Simulation summary

When Bi(0001) on Ga2O3(100) (β-gallia structure) is calculated with r²SCAN+rVV10 (remark: this method failed a lab check: a work of adhesion's change between two substrates), the ideal work of separation is 0.36 J m-2, the W_adh (upper limit 2 × metal surface energy) is 0.36 J m-2 and the Young's contact angle is 81 °.
When V3Ca on a-HfO2 is calculated with r²SCAN (remark: a learned potential made the glass; this method failed a lab check: effective work function on HfO₂), the effective workfunction Φ_eff is 3.270 eV.
We ran r²SCAN+rVV10 on Ni(001)/zircon-type ZrSiO4(101) (remark: this method failed a lab check: a work of adhesion's change between two substrates) and found that its ideal work of separation is 1.53 J m-2, its W_adh (upper limit 2 × metal surface energy) is 1.53 J m-2 and its Young's contact angle is 118 °.
When ScCu2Ga/Ge(110) is calculated with r²SCAN, the interfacial energy is 0.15 J m-2.
When substitutional In on the Ga site at the Pd(001)/GaAs(001) interface (0.78×10¹⁴ per cm²) is calculated with r²SCAN (remark: an idealized interface; this method failed its lab check on Si and Ge), the segregation energy from bulk GaAs is -0.08 eV and the n-SBH shift relative to the undoped interface is 0.02 eV.
We ran r²SCAN+rVV10 with HSE06 band edges on tetragonal Sn(101) on top of tetragonal NbO2(100) (remark: this method failed a lab check: a barrier's change between two metals on one substrate) and found that its Ec − EF at the interface is 0.38 eV and its EF − Ev at the interface is 1.13 eV.
We ran r²SCAN with HSE06 band edges on YIr2/InGaP2(001) (remark: this method failed its lab check) and found that its Ec − EF at the interface is 0.56 eV and its EF − Ev at the interface is 1.17 eV.
When cubic RuAl(100) on a hexagonal YCu5(10-10) substrate is calculated with r²SCAN+rVV10, the ideal work of separation is 4.04 J m-2, the minimum distance across the interface d_min is 2.48 angstrom and the contact potential Vc is 1.16 eV.